Simulation summary

- Y$_2$O$_2$Te (yttrium oxytelluride) [I4/mmm]: GGA-PBEsol lowest optical phonon frequency at Γ (imaginary shown as negative) 72.31 1/cm
- Ga5PAs4 [I-4m2]: PET-MAD-S 1.6 (machine-learned potential) lowest optical phonon frequency at Γ (imaginary shown as negative) 62.40 1/cm
- PdPtCo2O4 [P2/m]: PET-MAD-S 1.6 (machine-learned potential) lowest optical phonon frequency at Γ (imaginary shown as negative) 118.7 1/cm
- ferroelectric lithium tantalate [R3c], (0001)-plane biaxial strain: +1.2%: SevenNet-l3i5+D3(BJ) (machine-learned potential) lowest optical phonon frequency at Γ (imaginary shown as negative) 130.3 1/cm
- CaF2-type cobalt disilicide, +0.5% [111] uniaxial strain: GGA-PBE lowest optical phonon frequency at Γ (imaginary shown as negative) 321.2 1/cm
- hcp Co [P63/mmc], +1.6% biaxial strain in the (0001) plane: MEAM (force field) lowest optical phonon frequency at Γ (imaginary shown as negative) 160.6 1/cm
- CsRbMgSe2 [P-4m2]: PET-OMat-S+D3(BJ) (machine-learned potential) lowest optical phonon frequency at Γ (imaginary shown as negative) 46.70 1/cm
- GeSi3 [Fmm2], -1.5% uniaxial strain along [001]: GGA-PBE lowest optical phonon frequency at Γ (imaginary shown as negative) 123.5 1/cm
- HfTi3O8 [Immm]: MACE-MPA-0 (machine-learned potential) lowest optical phonon frequency at Γ (imaginary shown as negative) -127.7 1/cm
- NaInO2 [R-3m], +0.8% biaxial strain in the (0001) plane: GGA-PBE lowest optical phonon frequency at Γ (imaginary shown as negative) 136.0 1/cm, orientationally averaged electronic relative permittivity ε$_r$,∞ 3.987, polarization-averaged long-wavelength refractive index 1.997
- YSc2N3 [P-3m1]: GGA-PBEsol lowest optical phonon frequency at Γ (imaginary shown as negative) 151.3 1/cm
- hexagonal barium titanate: PET-MAD-S 1.6 (machine-learned potential) lowest optical phonon frequency at Γ (imaginary shown as negative) -127.9 1/cm
- galena (lead sulfide), +0.75% [001] uniaxial strain: PET-OMat-S (machine-learned potential) lowest optical phonon frequency at Γ (imaginary shown as negative) 12.16 1/cm
- Li$_2$CrSe$_2$ (lithium chromium selenide) [P$\bar{4}$m2]: r²SCAN lowest optical phonon frequency at Γ (imaginary shown as negative) 100.4 1/cm
- Sr$_2$HfGeO$_6$ [Fm$\bar{3}$m]: MACE-MPA-0+D3(BJ) (machine-learned potential) lowest optical phonon frequency at Γ (imaginary shown as negative) -100.5 1/cm
- GeSb2S4 [I-4m2]: SevenNet-l3i5 (machine-learned potential) lowest optical phonon frequency at Γ (imaginary shown as negative) -174.0 1/cm
- intermetallic Zr$_3$Ta$_2$ [P3m1]: PET-OMAD-S (machine-learned potential) lowest optical phonon frequency at Γ (imaginary shown as negative) -36.09 1/cm
- B1 zirconium carbide, +1.5% [001] uniaxial strain: GGA-PBE lowest optical phonon frequency at Γ (imaginary shown as negative) 374.4 1/cm
- TiW [Pm-3m], +1% biaxial strain in the (001) plane, other dimensions held: EAM (force field) lowest optical phonon frequency at Γ (imaginary shown as negative) 240.2 1/cm
- BSc2N3 [P3m1]: MACE-MPA-0 (machine-learned potential) lowest optical phonon frequency at Γ (imaginary shown as negative) -276.2 1/cm
- Al2AsSb [R3m], -1% uniaxial strain along [11-20]: GGA-PBEsol lowest optical phonon frequency at Γ (imaginary shown as negative) 55.31 1/cm
- Ba$_2$CaTeO$_6$ [I4/m]: GGA-PBE lowest optical phonon frequency at Γ (imaginary shown as negative) 14.48 1/cm, orientationally averaged electronic relative permittivity ε$_r$,∞ 3.943, polarization-averaged long-wavelength refractive index 1.986, Δn (n$_e$ − n$_o$) 0.008
- MoReP$_2$Cl$_2$ [P$\bar{6}$m2]: PBE+D3(BJ) lowest optical phonon frequency at Γ (imaginary shown as negative) -78.45 1/cm
- AuAg$_9$InSb (gold silver indium antimonide) [Pm]: MACE-MPA-0 (machine-learned potential) lowest optical phonon frequency at Γ (imaginary shown as negative) 37.61 1/cm